Simulation summary

ZnWO₄ (zinc tungstate) [P2/c] by r2SCAN => lattice thermal conductivity in its best direction at 300 K by the Boltzmann equation in r2SCAN 6.42 W/(m K)
Mg2HgSe3 [Cc] by r²SCAN+rVV10 => lattice thermal conductivity along a at 300 K by the Boltzmann equation in r2SCAN 1.13 W/(m K), lattice thermal conductivity along b at 300 K by the Boltzmann equation in r2SCAN 0.99 W/(m K), lattice thermal conductivity along c at 300 K by the Boltzmann equation in r2SCAN 1.30 W/(m K), free path beyond which half of the heat is carried at 300 K by the Boltzmann equation in r2SCAN 20.4 nm, mean lattice thermal conductivity with one isotope of each element at 300 K by the Boltzmann equation in r2SCAN 1.15 W/(m K), share of the heat-carrying phonons' scattering that is by four-phonon collisions at 300 K by the Boltzmann equation in r2SCAN 26.3 %
Cu₂GeS₂Te [Imm2] by r2SCAN => volume 20.9 Å³/atom
KP (potassium monophosphide) [P2₁2₁2₁] by r²SCAN+rVV10 => formation energy -0.56 eV/atom